Calculated properties

| compound | space group | case | functional | remark | result |
|---|---|---|---|---|---|
| ordered Cd₀.₇₅Zn₀.₂₅S₀.₅Te₀.₅ | R3m | +1% biaxial strain in the (0001) plane | PET-MAD-S 1.6 (machine-learned potential) | - | energy relative to the unstrained cell 1.524 meV/atom; mean in-plane stress, positive in tension 0.851 GPa |
| In₅Cu₂Ag | Cm | -0.8% biaxial strain in the (001) plane | HSE | - | energy relative to the unstrained cell 0.888 meV/atom; mean in-plane stress, positive in tension -0.803 GPa |
| PtIrGe₂Si₂ | R3̄m | +1.2% biaxial strain in the (0001) plane | MACE-MPA-0 (machine-learned potential) | - | energy relative to the unstrained cell 2.379 meV/atom; mean in-plane stress, positive in tension 1.889 GPa |
| AlMn₂B₂ MAB phase | Cmmm | +1% uniaxial strain along [001] | CHGNet 0.3.0 (machine-learned potential) | - | energy relative to the unstrained cell 0.415 meV/atom; uniaxial stress, positive in tension 1.340 GPa |
| vacancy-ordered double perovskite PtRb₂Cl₆ | - | +1% biaxial strain in the (001) plane | CHGNet 0.3.0 (machine-learned potential) | - | energy relative to the unstrained cell 0.332 meV/atom; mean in-plane stress, positive in tension 0.171 GPa |
| ZrVCrN₃ | P3m1 | -0.75% biaxial strain in the (0001) plane | LDA | - | energy relative to the unstrained cell 1.570 meV/atom; mean in-plane stress, positive in tension -3.812 GPa |
| NiBaO₃ | P6₃mc | -1% biaxial strain in the (10-10) plane | PET-OMat-S (machine-learned potential) | doubtful | energy relative to the unstrained cell 1.698 meV/atom; mean in-plane stress, positive in tension -2.070 GPa |
| β-SnS | Cmcm | +2% biaxial strain in the (010) plane, other dimensions held | MACE-MPA-0 (machine-learned potential) | - | energy relative to the unstrained cell 6.060 meV/atom; mean in-plane stress, positive in tension 1.803 GPa |
| keatite (SiO₂) | - | -4.5% uniaxial strain along [110], other dimensions held | Vashishta (force field) | - | energy relative to the unstrained cell 5.781 meV/atom; uniaxial stress, positive in tension -3.034 GPa |
| Ba2AuN | Cmcm | +2% biaxial strain in the (001) plane, other dimensions held | MACE-MPA-0 (machine-learned potential) | - | energy relative to the unstrained cell 5.977 meV/atom; mean in-plane stress, positive in tension 1.612 GPa |
| ordered Hf₁.₅Zr₀.₅C | Pm | -1% uniaxial strain along [010] | SevenNet-l3i5 (machine-learned potential) | - | energy relative to the unstrained cell 0.982 meV/atom; uniaxial stress, positive in tension -1.837 GPa |
| ordered HgSe₀.₁₂₅Te₀.₈₇₅ | Pmm2 | +2.4% biaxial strain in the (001) plane, other dimensions held | r²SCAN | - | energy relative to the unstrained cell 10.02 meV/atom; mean in-plane stress, positive in tension 1.844 GPa |